Calculated properties

Q: What does optB88-vdW//rev-vdW-DF2 give for PF3/Rh(111) (1.01 nm² cell)?
A: The integral adsorption energy per adsorbate at 1.0 nm⁻² (negative if bound) is -1.81 eV, the integral adsorption energy per adsorbate at 2.0 nm⁻² (negative if bound) is -1.83 eV, the integral adsorption energy per adsorbate at 3.0 nm⁻² (negative if bound) is -1.86 eV, the integral adsorption energy per adsorbate at 4.0 nm⁻² (negative if bound) is -1.88 eV, the integral adsorption energy per adsorbate at 5.0 nm⁻² (negative if bound) is -1.70 eV and the integral adsorption energy per adsorbate at 6.0 nm⁻² (negative if bound) is -1.47 eV.